formula	system	functional	remark	result
methylated amorphous SiO2 (a model of SiOCH), with 2.8 Si-CH3 and 1.4 OH per nm²	H2 adsorbed on a full inhibitor layer of CF3COOH (bound by CF3COOH + OH* → C2O2F3* + H2O; 0.7 per nm²), 1.45 nm² cell	r2SCAN+rVV10	one patch of a glass that a learned potential made; the slab may have a lower form	shortest distance from the molecule's H to the surface's O 2.89 Å; net Bader charge of the adsorbed molecule 0.00 e
bare TiN(100)	surface Ti atom (bonded to 5 N, and to Cl of the adsorbate; level with the adsorbate-free surface's top heavy atom; one of 2 alike) beside intact adsorbed MoO2Cl2, coverage 0.86 per nm²	PBEsol ΔSCF on r2SCAN+rVV10 geometries	its lab check passed, but had no case like this; its calibration, in a metal, may not carry over	core-level Ti 2p3/2 binding energy (from the Fermi level, calibrated to one measured line) 455.03 eV
amorphous InGaZnO4 (cooled at 270 K/ps)	Zn atom (bonded to 4 O at 1.96 to 2.01 Å), defect-free, quenched sample 6	HSE06 on r2SCAN geometries	such values missed their lab check; a learned potential made the glass	quadrupole coupling C_Q of ⁶⁷Zn 24.8 MHz
reaction TiF2(NH3)(g) + e⁻ → TiF2⁻(g) + NH3(g)	-	CCSD(T)//ωB97X-D3(BJ)	not checked against measurements	thermochemical threshold energy at 0 K 0.15 eV
gaseous CHFBrI	name: bromofluoroiodomethane	B2GP-PLYP-D3(BJ)//ωB97X-D3(BJ)	not checked against measurements	adiabatic ionization energy (the cation is rearranged) 9.63 eV; vertical electron affinity 0.05 eV; adiabatic electron affinity (the anion is in loosely held pieces) 1.30 eV; anion vertical detachment energy (the anion is in loosely held pieces) 3.37 eV
interstitial H near the interface of monoclinic HfO2(001) on amorphous SiO2	3.4 Å into the amorphous SiO2 from interface 2, bonded to 1 O at charge +1, bonded to 1 Si at charge -1	HSE	one site in one model	net spin moment (charge state 0) 1 μB; intrinsic atomic orbital (IAO) charge of the H atom (charge state 0) 0.01 e; largest Hirshfeld spin of one atom, on H (charge state 0) 0.75 μB
P21/c phase of ZrO2	clamped to the polar phase's (111) plane at -1% biaxial strain, in its own lowest orientation	GGA-PBEsol	not checked against measurements; the monoclinic phase is strongly distorted	energy relative to the polar Pca21 film 20.4 meV per formula unit
the gas-phase dissociation RhMe(CO)4⁺ → RhMe(CO)3⁺ + CO	-	ωB97M-V//ωB97X-D3(BJ)	not checked against measurements; far from the other functionals	dissociation energy at 0 K 0.84 eV
an O vacancy in amorphous In-Ga oxide (In:Ga = 1:1)	-	HISS	a learned potential made the glass; not checked against measurements	standard deviation over sites of the lowest single-hop barrier (charge +2, the vacancy moves) 0.40 eV
nitrogen incorporated in place of oxygen in an amorphous Ga-Zn-O network (Ga-to-Zn ratio of 1 to 2)	at an O site originally bonded to Ga at 1.85 Å, Zn at 1.97 Å, Zn at 2.02 Å, Zn at 2.12 Å, Fermi level at the conduction band minimum, against ½N2 and ½O2	HISS	a learned potential made the glass; not checked against measurements, and a related check on crystals missed; a single hole may be bound too weakly; one site in one model	formation energy (charge 0) 4.91 eV
initially clean Ge(100)-p(2×2) with buckled dimers after adsorption of 4.7 H atoms per nm²	reaction 1/2 H2(g) → H(surface), 1.28 nm² cell	RPA@PBEsol//r2SCAN+rVV10	r2SCAN+rVV10 missed its lab check on metals	mean reaction energy (from zero up to this coverage) -0.54 eV
hydrolytic Si–N scission mediated by aqueous H3PO4 in a SiF3-NH2 cluster representing silicon nitride	3 further explicit waters, etchant at 1 mol/L, associative path	B3LYP-D4/C-PCM	this method missed its lab check; ωB97M-V's Si-N barriers are far below those from measured etch rates	Gibbs energy rise at 25 °C (between the two points that set ωB97M-V's barrier) 66.1 kJ/mol
unsupported 6-cation-layer HfO2 (100) slab cleaved from the antipolar Pbca phase	indexed on a 10.0 × 5.2 × 5.0 Å cell, with 4 H2O taken up on each face per 26 Å² cell	one-shot HSE06 on r2SCAN+rVV10 orbitals and geometries	this method missed its lab check; some molecules are loosely bound and turn easily; sensitive to the arrangement of H; the k-mesh can miss a band edge	ionisation energy (from the bulk band edge, mean of both faces) 8.71 eV
gaseous GaMe2(SMe)	name: (methanethiolato)dimethylgallium	ωB97M-V//ωB97X-D3(BJ)	-	change in the cation's energy on relaxing from the neutral's geometry -0.46 eV
a free-standing (010) film of 6 cation layers cut from brookite (Pbca) TiO2	indexed on a 9.2 × 5.4 × 5.1 Å cell, bare	one-shot HSE06 on r2SCAN+rVV10 orbitals and geometries	not checked against measurements; one-shot gaps come out too wide in this compound; the k-mesh can miss a band edge	electron affinity (mean of both faces) 3.66 eV; calculated band gap (counting any surface states) 4.6 eV
elementary step HCOOH* → HCOO* + H* on C-covered Rh(111) with 4.0 preadsorbed C atoms per nm²	1.01 nm² cell	RPBE//rev-vdW-DF2	not checked against measurements	reaction energy (each species adsorbed separately) -0.04 eV
[Mn(OH)(H2O)5]2+ in water	octahedral, quintet	ωB97M-V/SMD//B3LYP-D4 with no outer waters	-	Wiberg bond order from Mn to hydroxide 0.82; lowest Wiberg bond order from Mn to water 0.20; highest Wiberg bond order from Mn to water 0.26
bare (110) face of GaP	reaction GaCH3(g) → GaCH3* (adsorption of a growth species), 1.25 nm² cell	r2SCAN+rVV10	-	change in the cell's outward dipole (with the molecule adsorbed, from the slab before adsorption) 0.22 e Å
BF3 on clean Ta(110)	coverage 0.81 per nm², intact	vdW-DF2	the same calculation in r2SCAN+rVV10 missed its lab check	adsorption energy (negative if bound) -0.44 eV
decomposition of CH3O* to CH3* and O* on the Sc/Si-terminated (010) surface of ScSi indexed with c < a < b	-	r2SCAN+rVV10//rev-vdW-DF2	not checked against measurements; the program warned about an electronic state	reaction energy (each species adsorbed separately) -0.78 eV
the aqueous cleavage of the Si-Si bond of SiH2(OH)-Si(SiH3)(GeH3)2 (a cluster model of SiGe) by water	3 further explicit waters, in pure water, direct path with no adduct	ωB97M-V/SMD//B3LYP-D4	this method missed its lab check	Gibbs energy barrier at 25 °C (largest rise from the reactants or any minimum reached first) 83.2 kJ/mol; log10 of the Eyring rate per bond in s⁻¹ (25 °C, in pure water) -1.8
substitutional Al on the S site in freestanding 2H-MoS2 monolayer	-	HSE	not checked against measurements	formation energy when neutral (from fcc Al and α-S) 3.56 eV
amorphous multicomponent oxide with In, Ga and Zn cations in a mole ratio of 1:2:1	In atom (bonded to 6 O; 3.93 Å from the defect) at interstitial H (charge -1; as H on metal; nearest metals In at 1.8 Å, Ga at 2.2 Å, Ga at 2.7 Å, Zn at 3.1 Å and In at 3.1 Å)	HSE06 on r2SCAN geometries	such values missed their lab check, which had only other elements; a learned potential made the glass; usually not the lowest form at this charge	quadrupole coupling C_Q of ¹¹⁵In 238 MHz
t-Hf0.5Zr0.5O2 (101) slab in vacuum (P42/nmc, 6 cation layers)	indexed on a 3.6 × 3.6 × 5.2 Å cell, Hf and Zr in alternate planes, with 2 H2O taken up on each face per 45 Å² cell	r2SCAN+rVV10	not checked against measurements; sensitive to the arrangement of H	mean bond length of OH bound to 3 cations (at the face with the lower vacuum level) 2.34 Å; mean Bader charge of OH bound to 3 cations (at the face with the lower vacuum level) -0.69 e
Ni(CH2CHCH)/NiAl(110) adsorption system (Al/Ni-terminated, 6.4 Al(CH3)/nm² preadsorbed)	0.94 nm² cell	rev-vdW-DF2	the layer rearranges into a higher form than its reference, and a lower one may exist; an adsorbed state may be short-lived	shortest bond from adsorbate Ni to surface Ni 2.41 Å; shortest bond from adsorbate Ni to surface Al 2.52 Å; shortest bond from adsorbate C to surface Ni 2.07 Å; shortest bond from adsorbate C to surface Al 2.09 Å; longest Ni-C bond length within the adsorbate 2.26 Å; longest C-H bond length within the adsorbate 1.10 Å
amorphous multicomponent oxide with In, Ga and Zn cations in a mole ratio of 2:2:1	O atom (bonded to 1 In, 2 Ga and 1 Zn at 1.92 to 2.48 Å), defect-free, quenched sample 7	LAK on r2SCAN geometries	such values missed their lab check; a learned potential made the glass	quadrupole coupling C_Q of ¹⁷O -2.27 MHz
the gas-phase dissociative ionization e⁻ + ZnH2 → ZnH + H⁺ + 2 e⁻	-	r2SCAN-D4//ωB97X-D3(BJ)	not checked against measurements	thermochemical threshold energy at 0 K 16.88 eV
gaseous Mo(NH3)	name: amminemolybdenum	ωB97M-V//ωB97X-D3(BJ)	a ground state's spin is unsure; the ion is at best metastable	change in the anion's energy on relaxing from the neutral's geometry 0.00 eV
gas-phase dissociative ionization e⁻ + LaCl2(OiPr) → LaCl2⁺ + OiPr + 2 e⁻	-	PBE0-D3(BJ)//ωB97X-D3(BJ)	not checked against measurements	thermochemical threshold energy at 0 K 10.80 eV
reaction Nb(SiH3)Cl4(g) + e⁻ → Nb(SiH3)Cl3(g) + Cl⁻(g)	-	ωB97M-V//ωB97X-D3(BJ)	not checked against measurements	thermochemical threshold energy at 0 K -0.34 eV
CHCHCCHCHC_ads on cobalt (0001)	-	rev-vdW-DF2	this method missed its lab check	formation energy (against CH4(g) and H2(g)) 6.39 eV
gas-phase dissociation EtOH → CH2CH2OH + H	parent molecule: ethanol	B2GP-PLYP-D3(BJ)//ωB97X-D3(BJ)	not checked against measurements	bond dissociation energy at 0 K 4.24 eV